First-principles data

At the DFT (r2SCAN) level, MgHf2Zn6 (P6/mmm) shows a maximum ρλ over the transport axes of 27.3 ×10⁻¹⁶ Ω m².

At the DFT (r2SCAN) level, NaAl(SO4)2 (C2/m) shows an E_form of -2.01 eV/atom.

According to DFT (r2SCAN), Nb5Ga2Al (I4/mcm) has a mean imaginary part of the interband dielectric function from 800 to 2500 nm of 34.

According to DFT (r2SCAN), Mg5Zn2 (C2/c) has an absorptive part of the interband relative permittivity at 0.5 eV of 154, an absorptive part of the interband relative permittivity at 0.75 eV of 88, an absorptive part of the interband relative permittivity at 1 eV of 72, an absorptive part of the interband relative permittivity at 1.25 eV of 49, an absorptive part of the interband relative permittivity at 1.5 eV of 33 and an absorptive part of the interband relative permittivity at 2 eV of 18.